According to r2SCAN, AlCu2S3(011) (Imm2) (terminated by a half-occupied layer of Cu, with S and Cu beneath) has an electron work function of 5.42 eV.
At the r2SCAN level, SnAu2Mg3(100) (P4/mmm) (terminated by 2 Au (out of Au2Sn), with 3 Mg beneath) shows an electron work function of 4.48 eV.
At the r2SCAN level, CuMnSrGe2(103) (I-4m2) (Cu-terminated, with Ge beneath) shows an electron work function of 3.79 eV.
According to r2SCAN, the (10-10) surface of Zr6RuTe2 (P-62m) (ending in Zr over Te) has an electron work function of 3.73 eV.